First-principles data

Q: What does HSE give for an O vacancy with 2 N in place of 2 O beside it near the interface of amorphous Al₂O₃ on amorphous In₃GaZn₂O₈ (d_int = 0.4 Å (in a-In₃GaZn₂O₈, from interface #1)) (remark: one site in one model; shallow levels aren't counted; includes a wider rearrangement of the stack)?
A: The stable charge with the Fermi level at the VBM of amorphous In3GaZn2O8 is 4 e and the stable charge with the Fermi level at the CBM of amorphous In3GaZn2O8 is 0.00 e.

Task: estimate the HISS result for an O vacancy with added H and F near the a-HfO₂/a-In₃GaZn₂O₈ interface (d_int = 0.5 Å (in a-In₃GaZn₂O₈, from interface #1)) (remark: one site in one model; shallow levels aren't counted).
Answer: stable charge with the Fermi level at the VBM of amorphous In3GaZn2O8 2 e and stable charge with the Fermi level at the CBM of amorphous In3GaZn2O8 0.00 e